formula & space group & case & method & remark & result \\
\hline
Cu$_{5}$Rh & Cmmm & point defect Rh$_\text{Cu}^{0}$ (site 3 of 3), 36-atom cell & r²SCAN & - & average outward displacement of the defect's nearest neighbors 0.026 Å; largest displacement of a host atom 0.061 Å \\
K$_{2}$CsAsO$_{4}$ & I$\bar{4}$2m & - & LDA & - & calculated bandgap 3.33 eV \\
ScYAs & P4/nmm & (100) face, 12.2 Å film & PET-MAD-S 1.6 (machine-learned potential) & - & E$_{surf}$ 1.22 J m-2 \\
PtY$_{2}$Si$_{3}$ & P6/mmm & point defect Ti$_\text{Y}$ (next to 12 Si), 1 in 8 & r²SCAN & - & average DOS within approximately ±0.4 eV of the Fermi level 0.314 states/eV per atom \\
WTi2VC4 & R-3m & Zr substituting for W, 1 in 4 & r²SCAN & - & substitution energy E$_{sub}$ -1.54 eV \\
Pd$_{2}$Pt$_{4}$V & C2/m & (110) face, 10.5 Å film & HSE & - & average DOS within approximately ±0.2 eV of the Fermi level 0.499 states/eV per atom \\
HfBi$_{2}$CaO$_{6}$ & R3 & point defect Hg$_\text{Bi}$ (site 2 of 2), 1 in 6 & r²SCAN & - & a 5.832 Å; cell parameter along the c axis 14.92 Å; average nearest-neighbor distance at the 6-coordinate dopant site 2.480 Å; change in cell volume per atom -1.682 % \\
Co$_{8}$WNbTa$_{2}$ & P3m1 & point defect C$_\text{i}^{0}$, 36-atom cell, from the pure elements & r2SCAN+rVV10 & doubtful: it includes the strain energy of another functional's geometry & ΔE$_{f}$ 0.77 eV \\
Zr$_{2}$Hf$_{3}$C$_{3}$N$_{2}$ & Cm & point defect S$_\text{C}$ (site 1 of 3), 1 in 9 & SCAN+rVV10 & doubtful: it includes the strain energy of another functional's geometry & substitution energy E$_{sub}$ 0.12 eV \\
Ca3Cu6As3Sb2P & P31m & - & HSE & - & average DOS within approximately ±0.4 eV of the Fermi level 0.425 states/eV per atom \\
Nb6Mo6Pb2SiGe & R3 & - & vdW-DF3-opt1 & - & average DOS within approximately ±0.4 eV of the Fermi level 0.498 states/eV per atom \\
V$_{2}$ZrCaO$_{8}$ & I$\bar{4}$m2 & (100) face, 7.0 Å film & HSE & - & ionisation energy 8.53 eV \\
CaMg6VO8 & P4/mmm & neutral V-on-Mg antisite (site 2 of 3), 32-atom cell, from the pure elements & LDA & doubtful: it includes the strain energy of another functional's geometry & ΔE$_{f}$ 2.46 eV \\
(0001)-oriented Na3ScBr6 surface & P-31c & 19.4 Å film & CHGNet 0.3.0 (machine-learned potential) & - & E$_{surf}$ 0.04 J m-2 \\
Al$_{3}$NiHf$_{2}$ & R$\bar{3}$m & point defect Zr$_\text{Hf}$, 1 in 8 & GGA-PBEsol & - & average DOS within approximately ±0.4 eV of the Fermi level 0.817 states/eV per atom \\
ZnBe$_{3}$Te$_{4}$ & P$\bar{4}$3m & point defect B$_\text{Be}$, 4.17% B & HSE & - & calculated maximum bandgap in the neighbourhood of the Fermi energy 2.087 eV; calculated energy separation between the highest filled and lowest empty states 0.000 eV \\
titanium monosulfide & P$\bar{6}$m2 & - & PBEsol+DMFT & - & calculated bandgap 0.00 eV \\
Ru$_{3}$Ta$_{3}$GeSi$_{2}$ & P$\bar{6}$2m & - & AM05 & doubtful: it includes the strain energy of another functional's geometry & formation enthalpy -0.58 eV/atom \\
Cd3Hg2ZnTe6 & P1 & Bi substituting for Te (site 6 of 6), 1 in 18 & GGA-PBEsol & - & substitution energy E$_{sub}$ 1.69 eV \\
CuRbFCl$_{2}$ & I4/mcm & (100) face, 14.6 Å film & LDA & doubtful: it includes the strain energy of another functional's geometry & E$_{surf}$ 0.32 J m-2 \\
Y$_{6}$P$_{5}$As & C2/m & - & r2SCAN+SOC & doubtful: it includes the strain energy of another functional's geometry & formation enthalpy -1.88 eV/atom \\
Mg$_{4}$CdO$_{5}$ & I$\bar{4}$ & - & r²SCAN & - & median photon energy hν for optical transitions 8.950 eV \\
Al$_{3}$PdRh$_{2}$Zr$_{3}$ & P$\bar{6}$2m & - & SevenNet-l3i5 (machine-learned potential) & - & atomic volume 17.6 Å^3/atom \\
ScBiFe2O6 & R3 & - & SevenNet-l3i5 (machine-learned potential) & - & G$_{VRH}$ 58.17 GPa; Hill Young's modulus E$_{H}$ 152.9 GPa; elastic tensor component C$_{11}$ 248.2 GPa; elastic tensor component C$_{12}$ 128.9 GPa; elastic tensor component C$_{13}$ 85.77 GPa; elastic tensor component C$_{33}$ 172.6 GPa \\
MnMgSi & P4/nmm & point defect V$_\text{Si}^{0}$, 24-atom cell & PBEsol+DMFT & - & largest persistent d-electron local moment in the paramagnet 2.512 μB; instantaneous d-shell moment (maximum over sites) 2.918 μB \\
kesterite copper zinc germanium sulfide & I$\bar{4}$ & point defect Te$_\text{Cu}$ (site 2 of 2), 1 in 8 & r²SCAN & - & a 5.376 Å; cell parameter along the c axis 10.72 Å; change in cell volume per atom 4.492 % \\
PbPd$_{2}$La$_{2}$ & P4/mbm & - & r2SCAN+SOC & - & average DOS within approximately ±0.4 eV of the Fermi level 0.557 states/eV per atom \\
MoNb & Fd$\bar{3}$m & (111) face, 11.1 Å film & r²SCAN & - & mean NN distance 2.645 Å; film thickness (nucleus to nucleus) 9.538 Å; shortest interatomic distance d$_{min}$ 2.456 Å \\
Nb5Mn4Ru & P4/mmm & (110) surface, 8.6 Å film & r²SCAN & doubtful: the cells may be in different spin or electronic states, so their differences needn't come from the stated change & E$_{vac}$ − E$_{F}$ 4.53 eV \\
Ga$_{3}$Ru$_{8}$V$_{4}$Si & Pmmm & - & HLE17 & - & average DOS within approximately ±0.4 eV of the Fermi level 0.739 states/eV per atom \\
Sr2ScBiO6 & R-3 & - & HSE & - & calculated bandgap 3.91 eV \\
AlTi$_{4}$CN$_{2}$ & P6$_{3}$/mmc & - & GGA-PBEsol & - & bulk modulus 203 GPa \\